Ir2Pt [P-3m1, trigonal], (0001) surface plane, slab: large
functional: RPBE
RPBE adsorption energy of H: -0.20 eV
DFT-RPBE OOH adsorption energy: 4.17 eV
ΔE_H* − ΔE_OOH* from RPBE: -4.37 eV

RuPdSi2 [P21, monoclinic], (100) surface plane
functional: RPBE
RPBE adsorption energy of H: 0.17 eV
DFT-RPBE CO adsorption energy: -0.78 eV
ΔE_H* − ΔE_CO* from RPBE: 0.95 eV

Co5Ni2 [C2/m], (112) surface
functional: RPBE
RPBE adsorption energy of H: -0.39 eV

MoSn2 [P6222], (10-11) surface
functional: RPBE
RPBE adsorption energy of H: -0.41 eV
DFT-RPBE OH adsorption energy: -0.12 eV
ΔE_H* − ΔE_OH* from RPBE: -0.30 eV

Cu18BeO [R3m, rhombohedral], (0001) surface plane, slab: large
functional: RPBE
RPBE adsorption energy of H: -0.07 eV
RPBE adsorption energy of Cl: -0.65 eV
hydrogen adsorption energy minus chlorine adsorption energy calculated with the RPBE functional: 0.59 eV

MnIr2Cu [P4/nmm, tetragonal], (001) surface plane, slab: large
functional: RPBE
RPBE adsorption energy of H: -0.07 eV

LiReO3 [Im-3, cubic], (100) surface plane, slab: large
functional: RPBE
RPBE adsorption energy of H: -1.02 eV
RPBE adsorption energy of Cl: -1.66 eV
hydrogen adsorption energy minus chlorine adsorption energy calculated with the RPBE functional: 0.65 eV

Ti4N5 [P-1], slab: large
functional: RPBE
remark: −1.02 eV on another face
RPBE adsorption energy of H: -0.56 eV

Li7Pt2Ag9Sn6 [Pmm2, orthorhombic]
functional: RPBE
RPBE adsorption energy of H: -0.24 eV
RPBE adsorption energy of S: -1.32 eV
hydrogen adsorption energy minus sulfur adsorption energy calculated with the RPBE functional: 1.08 eV

Fe3Ni2Al5 [R-3m], (11-20) surface, slab: large
functional: RPBE
RPBE adsorption energy of H: -0.60 eV
RPBE adsorption energy of N: -1.21 eV
hydrogen adsorption energy minus nitrogen adsorption energy calculated with the RPBE functional: 0.61 eV

ScMn6Sn7 [R3m, rhombohedral], (0001) surface plane, slab: large
functional: RPBE
RPBE adsorption energy of H: -0.32 eV
RPBE adsorption energy of Cl: -0.58 eV
hydrogen adsorption energy minus chlorine adsorption energy calculated with the RPBE functional: 0.26 eV

TiW3 [Immm, orthorhombic]
functional: RPBE
remark: −1.04 eV on another face
RPBE adsorption energy of H: -0.75 eV

PdPtSe2 [P42/mmc, tetragonal], (201) surface plane, slab: large
functional: RPBE
RPBE adsorption energy of H: -0.14 eV
RPBE adsorption energy of S: 0.07 eV
hydrogen adsorption energy minus sulfur adsorption energy calculated with the RPBE functional: -0.21 eV

Hf4Ti10N15 [P4/n, tetragonal], (001) surface plane, slab: large
functional: RPBE
RPBE adsorption energy of H: 0.09 eV

Nb5Te4 [I4/m, tetragonal], (110) surface plane
functional: RPBE
RPBE adsorption energy of H: 0.31 eV
DFT-RPBE OH adsorption energy: -0.38 eV
ΔE_H* − ΔE_OH* from RPBE: 0.69 eV

CsPd15BS2 [P1, triclinic], (001) surface plane
functional: RPBE
RPBE adsorption energy of H: 0.01 eV

CoNiAlSi2 [P3m1], (11-20) surface
functional: RPBE
RPBE adsorption energy of H: -0.19 eV

NiSn [P63/mmc], (10-10) surface, slab: large
functional: RPBE
RPBE adsorption energy of H: -0.37 eV

W8ReAl2Si6 [I4mm], (001) surface, slab: large
functional: RPBE
RPBE adsorption energy of H: -0.25 eV

Co5Ga4Ge [R-3m, rhombohedral], (11-20) surface plane, slab: large
functional: RPBE
RPBE adsorption energy of H: -0.19 eV
RPBE adsorption energy of Cl: -0.50 eV
hydrogen adsorption energy minus chlorine adsorption energy calculated with the RPBE functional: 0.31 eV

K6Bi2O [C2/m, monoclinic], (100) surface plane
functional: RPBE
remark: relaxed again to a c axis 7% longer than its try's
RPBE adsorption energy of H: 0.52 eV

OsNb3Mo2Te8 [P1, triclinic], (001) surface plane, slab: large
functional: RPBE
remark: relaxed again to a volume 9% larger than its try's
RPBE adsorption energy of H: -0.24 eV
RPBE adsorption energy of S: -0.87 eV
hydrogen adsorption energy minus sulfur adsorption energy calculated with the RPBE functional: 0.63 eV

ScNiB3 [P3m1, trigonal], (0001) surface plane
functional: RPBE
RPBE adsorption energy of H: 0.06 eV
DFT-RPBE OH adsorption energy: 0.21 eV
ΔE_H* − ΔE_OH* from RPBE: -0.15 eV

IrGe [Pnma, orthorhombic], (011) surface plane
functional: RPBE
RPBE adsorption energy of H: -0.36 eV
DFT-RPBE OH adsorption energy: -0.08 eV
ΔE_H* − ΔE_OH* from RPBE: -0.28 eV